[r2SCAN meta-GGA] Wadsley–Roth Nb12WO33: ΔHf = -2.84 eV/atom
[HSE06 with spin–orbit coupling] triclinic Ba3WO6 in #2, holes: thermopower at 300 K for a doping level of 1e+18 cm⁻³ = 715 μV/K, thermopower at 300 K for a doping level of 1e+19 cm⁻³ = 517 μV/K, thermopower at 300 K for a doping level of 1e+20 cm⁻³ = 319 μV/K, thermopower at 300 K for a doping level of 1e+21 cm⁻³ = 122 μV/K
[r2SCAN+U] trigonal Ba3Nb2VO9 in #164: one-dimensional rms displacement of Ba atoms at 0 K = 0.035 Å, one-dimensional rms displacement of Nb atoms at 0 K = 0.030 Å, one-dimensional rms displacement of V atoms at 0 K = 0.037 Å, one-dimensional rms displacement of O atoms at 0 K = 0.057 Å
[r2SCAN+rVV10] orthorhombic Ag2GeTe2S in #36: hull distance = 59 meV/atom, cohesive energy per atom = 3.17 eV/atom, ρ = 5.82 g/cm3, heat of formation with spin-orbit effects included = -0.090 eV/atom
[r2SCAN meta-GGA] monoclinic CaCuGe2O6 in #14, 300 K: single-grain lattice thermal conductivity κl (a axis, 100 nm grain) = 2.7 W/(m·K), b-axis κph within one 100 nm crystallite = 2.5 W/(m·K), c-axis lattice thermal conductivity of a single 100 nm grain = 3.4 W/(m·K)
[r2SCAN meta-GGA] trigonal ZnPtIrO6 in #163, 300 K: median mean free path (MFP) of heat-conducting phonons = 27 nm, median group velocity of heat-carrying phonons = 2.4 km s⁻¹, median lifetime of heat-carrying phonons = 9.2 ps
[r2SCAN meta-GGA] monoclinic K6Si2O7 in #14: ω_max = 998 cm^-1, highest LO phonon frequency at Γ = 998 cm^-1, phonon band centre = 329 cm^-1, Debye characteristic temperature from the first moment of the phonon spectrum = 630 K, largest gap in the vibrational density of states (VDOS) = 191 cm^-1, energy of zero-point lattice vibrations = 61.1 meV/atom
[r2SCAN with spin–orbit coupling] Sr3Ti2O5F4 in I4/mmm, holes: thermopower at 900 K for a doping level of 1e+18 cm⁻³ = 715 μV/K, thermopower at 900 K for a doping level of 1e+19 cm⁻³ = 516 μV/K, thermopower at 900 K for a doping level of 1e+20 cm⁻³ = 319 μV/K, thermopower at 900 K for a doping level of 1e+21 cm⁻³ = 128 μV/K
[r2SCAN meta-GGA] rhombohedral Mg2InTaO6 in #146 (remark: signs depend on the cell's orientation): piezoelectric constant e11 = -0.31 C/m2, piezoelectric constant e14 = 0.17 C/m2, piezoelectric constant e15 = 0.62 C/m2, piezoelectric constant e22 = 0.33 C/m2, piezoelectric constant e31 = -0.26 C/m2, piezoelectric constant e33 = -0.23 C/m2
[r2SCAN meta-GGA] orthorhombic Cu3Si in #59: average self-force constant of Cu = 107 N/m, average self-force constant of Si = 117 N/m
[r2SCAN and r2SCAN+rVV10] rhombohedral RbNdS2 in #166: static dielectric constant ε0 = 11.9
[HSE06 hybrid DFT] beta-YF3-type SmF3, electron carriers: thermopower at 300 K for a doping level of 1e+18 cm⁻³ = -645 μV/K, thermopower at 300 K for a doping level of 1e+19 cm⁻³ = -449 μV/K, thermopower at 300 K for a doping level of 1e+20 cm⁻³ = -271 μV/K, thermopower at 300 K for a doping level of 1e+21 cm⁻³ = -114 μV/K